formula; symmetry; system; theory; remark; result
InGaZnO₄ (amorphous, low density, 4.75 g/cm³); -; "Ga atom (bonded to 4 O; 2.35 Å from the defect) at interstitial H (charge -1; as a hydroxyl; nearest metals Ga at 2.4 Å, Ga at 2.5 Å, Zn at 2.5 Å, Zn at 3.2 Å and In at 3.4 Å)"; LAK on r²SCAN geometries; "such values missed their lab check; a learned potential made the glass; metals trap two of the electrons, and in HSE06 such forms are almost never as stable as charge +1; includes a lasting rearrangement of the glass"; quadrupole coupling C_Q of ⁷¹Ga 21.8 MHz
Mo (110), bare; -; "reaction Ru(tmm)(CO)3 → C7H5O3Ru* + H* (by C-H scission; Ru(tmm)(CO)3 = tricarbonyl(trimethylenemethane)ruthenium) at a full inhibitor layer of butanal (bound by butanal → C4H7O* + ½ H2; 5.9 per nm²), slab cell with a surface area of 1.54 nm²"; r²SCAN+rVV10; "not checked against measurements; the inhibitors move aside, over an unknown barrier"; reaction energy (from the separated reactants to the adsorbed products) 1.98 eV
quartz (silica); P3₂21, trigonal; substitutional F on the O site complexed with substitutional F on the O site, charge -1, spin 1/2, about C1 symmetry, nucleus: O with 2 Si at 1.60 to 1.61 Å, 3.31 Å from the atom with the most spin; HSE06; this charge is never the stable one; "principal ¹⁷O hyperfine value (smallest in size) -23.0 MHz; principal ¹⁷O hyperfine value (middle in size) -23.0 MHz; principal ¹⁷O hyperfine value (largest in size) -29.2 MHz; core-polarization part of the isotropic ¹⁷O hyperfine coupling 1.07 MHz"
oxidation reaction between H₂O₂(aq) and the silicon-germanium bond of Si(OSiH₃)₃-GeH₃ (cluster representation of SiGe with its native oxide on top); -; 1 M etchant, +3 explicit H2O, multi-step oxidation; LC-ωPBE-D3(BJ)/SMD//B3LYP-D4; "this method missed its lab check; ωB97M-V's barriers for Ge and SiGe are far above those from measured etch rates"; "Gibbs energy barrier at 25 °C (largest rise from the reactants or any minimum reached first) 115.6 kJ/mol; log10 of the Eyring rate per bond in s⁻¹ (25 °C, 1 mol/L of etchant) -7.5"
freestanding HfO₂ membrane with (111) faces and 5 cation layers, derived from the polar oIII polymorph (Pca2_1); -; polarization along c, H₂O adsorbed on both sides, 2 per side per 45 Å² surface cell; r²SCAN+rVV10; not checked against measurements; "spacing between cation layers 1 and 2 (counted from the polarization's positive face) 3.003 Å; spacing between cation layers 2 and 3 (counted from the polarization's positive face) 2.967 Å; spacing between cation layers 3 and 4 (counted from the polarization's positive face) 2.965 Å; spacing between cation layers 4 and 5 (counted from the polarization's positive face) 2.966 Å"
tungsten (110) surface, bare before adsorption, with 3.5 × 10¹⁴ F atoms/cm² adsorbed; -; reaction 1/2 F2(g) → F(surface), A = 0.85 nm² per surface cell; r²SCAN+rVV10; this method missed its lab check; "mean reaction energy (from zero up to this coverage) -4.19 eV; mean reaction energy (from 1.2 per nm² up to this coverage) -4.23 eV"
wurtzite GaN with B on 4.17% of the cation sites; -; stress-free, one quasi-random Ga46B2N48 cell; r2SCAN; not checked against measurements; longitudinal sound speed along c at open circuit 8.25 km/s
decomposition of adsorbed SiHBr₃ to adsorbed SiHBr₂ and adsorbed Br on silicon-terminated TiSi(210) (indexed with b < c < a); -; -; r²SCAN+rVV10//rev-vdW-DF2; "the same calculation in rev-vdW-DF2 missed its lab check; it probably has a faster way to split"; "activation barrier from the adsorbed reactant 0.19 eV; energy of the transition state relative to the gas-phase reactant -1.54 eV"
diamond cubic silicon; Fd-3m, cubic; substitutional Ti, charge state -1, S = 1/2, approximately D_2d symmetry; DD-PBE0 on HSE06 geometries; sensitive to the k-mesh; "net spin on all the Si atoms 0.36 electrons; net spin on all the Ti atoms 0.64 electrons"
cation-anion co-doped m-ZrO₂ (P21/c), La on 6.25% of cation sites, H on 3.12% of anion sites; -; zero external stress, random alloy modelled by one Zr₃₀La₂O₆₂H₂ SQS; LDA; not checked against measurements; "shortest edge of the pseudocubic cell 5.113 Å; middle edge of the pseudocubic cell 5.210 Å; longest edge of the pseudocubic cell 5.248 Å"
atomistic model 2 of the all-amorphous SiO₂-on-InGaZnO₄ stack; -; "O atom (bonded to 2 Ga at 1.82 to 1.90 Å and 1 Zn at 1.97 Å; 7.0 Å into the amorphous InGaZnO4 from the interface) in a stack"; r²SCAN ΔSCF on HSE06 geometries; "atoms' shifts narrowly missed their lab check; one small model of the interface"; core-level O 1s binding-energy shift (relative to the mean line inside the amorphous InGaZnO4) -0.26 eV
Ru(EtCp)2 adsorbed on Ru(0001) precovered with 5.0 H per nm²; -; lateral cell area: 1.59 nm²; rev-vdW-DF2; "this method missed its lab check on clean surfaces; the search may have missed a lower arrangement of the layer"; "adsorption energy (negative if bound) -1.43 eV; change in adsorption energy from the clean surface (positive if weaker) 0.03 eV"
α-Al₂O₃(0001) slab with a fluorinated surface holding 15.3 F per nm²; -; reaction Al* + 3 F* + 3 HBr(g) → Al vacancy + AlBr3(g) + 3 HF(g) at a top Al atom (originally bonded to 3 O and 3 F), A = 1.37 nm² per surface cell; ωB97M-V//r²SCAN+rVV10; r2SCAN+rVV10 missed its lab check on which materials etch; overall reaction energy per atom removed 5.32 eV
aqueous conversion of [Cu(C2H4N4)(H2O)2]⁺ (T-shaped, singlet, ligand bound by 1 ring N, protonated at ring N) to [Cu(C2H4N4)(H2O)]⁺ (linear, singlet, ligand bound by 1 ring N, protonated at ring N); -; "balanced by liquid water; ligand, in any protonation state: 3-amino-1,2,4-triazole"; PBE0-D3(BJ)/SMD//B3LYP-D4 with no outer waters; not checked against measurements; standard Gibbs energy change at 25 °C -4.4 kJ/mol
splitting of a free MoClI molecule into neutral MoCl and I fragments; -; -; CCSD(T)//ωB97X-D3(BJ); not checked against measurements; bond dissociation energy at 0 K 2.63 eV
gas-phase reaction TiCp2Me2 + NH3 → TiCpMe2(NH2) + CpH; -; -; PBE0-D3(BJ); "not checked against measurements; the barrier from the reactants' complex may be much higher"; "activation enthalpy at 298 K (one step, from separated reactants) 125.1 kJ/mol; activation entropy at 298 K and 1 bar (one step, from separated reactants) -134 J/(mol K)"